Simulation summary

w-BN in P6$_{3}$mc (-1.2% biaxial strain in the (0001) plane) was studied in PET-OMAD-S (machine-learned potential), where its frequency of the lowest Γ-point optical mode (negative values denote imaginary frequencies) equals 447.2 1/cm.
Within PBEsol, ordered W$_{0.5}$Mo$_{0.5}$N in Pmm2 is found to have a frequency of the lowest Γ-point optical mode (negative values denote imaginary frequencies) of 111.2 1/cm.
HfSSe in P2/m (-0.5% uniaxial strain along [001]) was studied in PET-OMat-S+D3(BJ) (machine-learned potential), where its frequency of the lowest Γ-point optical mode (negative values denote imaginary frequencies) equals 59.55 1/cm.
Within PBEsol, tetragonal LiInO$_{2}$ is found to have a frequency of the lowest Γ-point optical mode (negative values denote imaginary frequencies) of 126.7 1/cm, a mean clamped-ion dielectric constant of 4.411, a directionally averaged long-wavelength refractive index of 2.100 and an optical anisotropy Δn (n$_{e}$ − n$_{o}$) of -0.011.
Within GFN1-xTB (tight binding), InGa$_{3}$Al$_{2}$P$_{6}$ in Cm is found to have a frequency of the lowest Γ-point optical mode (negative values denote imaginary frequencies) of 49.97 1/cm.
Within PBE, C11b Cr$_{2}$Al (+1% uniaxial strain along [110]) is found to have a frequency of the lowest Γ-point optical mode (negative values denote imaginary frequencies) of 209.3 1/cm.
Within rigid-ion Morse (force field), TiSnSi$_{2}$O$_{8}$ in Immm is found to have a frequency of the lowest Γ-point optical mode (negative values denote imaginary frequencies) of -172.7 1/cm.
NaCu$_{2}$ in Fd-3m (on the lattice of NaAg2) was studied in PBEsol, where its frequency of the lowest Γ-point optical mode (negative values denote imaginary frequencies) equals 39.55 1/cm.
ordered Hf$_{0.5}$Zr$_{0.25}$Ti$_{0.25}$O$_{2}$ in P-42m (+0.75% biaxial strain in the (001) plane) was studied in PBEsol, where its frequency of the lowest Γ-point optical mode (negative values denote imaginary frequencies) equals 101.2 1/cm.
Within PBE, PtAl2 in P4/mmm is found to have a frequency of the lowest Γ-point optical mode (negative values denote imaginary frequencies) of 131.4 1/cm.
PdCl$_{2}$ in C2/m (on the lattice of CuCl2) was studied in rev-vdW-DF2, where its frequency of the lowest Γ-point optical mode (negative values denote imaginary frequencies) equals 74.98 1/cm.
ordered Cd$_{0.75}$Zn$_{0.25}$Se in P-43m was studied in PET-OMat-S (machine-learned potential), where its frequency of the lowest Γ-point optical mode (negative values denote imaginary frequencies) equals 43.22 1/cm.
Within PBE, scheelite-type KTcO$_{4}$ in I4$_{1}$/a (at 9 GPa) is found to have a frequency of the lowest Γ-point optical mode (negative values denote imaginary frequencies) of 82.33 1/cm.
ZrNbN$_{2}$ in P-6m2 (-1% biaxial strain in the (0001) plane) was studied in MACE-MPA-0 (machine-learned potential), where its frequency of the lowest Γ-point optical mode (negative values denote imaginary frequencies) equals 175.4 1/cm.
Within MACE-MPA-0 (machine-learned potential), Li$_{2}$AuP in P6$_{3}$/mmc (+2.4% biaxial strain in the (0001) plane, other dimensions held) is found to have a frequency of the lowest Γ-point optical mode (negative values denote imaginary frequencies) of 17.57 1/cm.
marcasite RuP$_{2}$ was studied in MACE-MPA-0 (machine-learned potential), where its frequency of the lowest Γ-point optical mode (negative values denote imaginary frequencies) equals 151.7 1/cm.